* Si(100)-(2×1), with one OH and one H on each dimer, and every OH on the same side of the row, reaction O-H* + GaMe3 → O-GaMe2* + CH4 (first ligand exchange), 1.18 nm² cell: RPBE//r²SCAN+rVV10 (remark: r2SCAN+rVV10 missed its lab check on barriers) barrier height referenced to the adsorbed state 0.55 eV, E_TS − E(separated reactants) 0.77 eV, activation energy of the reverse reaction starting from the adsorbed products 1.52 eV
* amorphous WO3 with 4.1 OH per nm² (a model of tungsten's native oxide), reaction C3H9OSi* + H2 → C3H10OSi + H* at a full inhibitor layer of (dimethylamino)trimethylsilane (bound by SiMe3(NMe2) + H* → SiC3H9* + C2H7N; 2.7 per nm²), 1.46 nm² cell: HSE06-D3(BJ)//r²SCAN+rVV10 (remark: r2SCAN+rVV10 missed its lab check on layers' densities and losses; one patch of a glass that a learned potential made) surface reaction barrier starting from the adsorbed state 2.35 eV, energy of the transition state with respect to the separated reactants 2.26 eV, reaction energy to the adsorbed products, relative to the separated reactants 1.49 eV, ΔE, separated reactants → separated products 1.82 eV, by-product desorption energy 0.33 eV
* uncovered Mo(110) surface, etch step CH3Cl(g) → CH3 (on 3 Mo) + Cl (on 3 Mo) (CH3Cl breaking its C-Cl bond), 1.12 nm² cell: r²SCAN+rVV10 (remark: not checked against measurements; its electronic state is in doubt) E(TS) − E(adsorbed state) 0.23 eV, E_TS − E_separated reactants -0.59 eV, E_b,rev 3.02 eV
* amorphous SiO2 with 4.1 OH per nm², etch step (*O)2Si(OH)2 + H2O(g) → (*O)Si(OH)3 + *OH (H2O breaking the Si-O back bond, with a neighbouring group of the surface as the proton's relay), at a site where one Si atom starts bonded to O at 1.60, O at 1.63, O at 1.64, O at 1.64 Å, 1.45 nm² cell: r²SCAN+rVV10 (remark: this method missed its lab check on barriers; a higher saddle may lie on the way; one patch of a glass that a learned potential made; one site of one small amorphous model; the surface is metastable, as it has a lower form) E(TS) − E(adsorbed state) 2.25 eV, E_TS − E_separated reactants 1.55 eV, E_b,rev 1.76 eV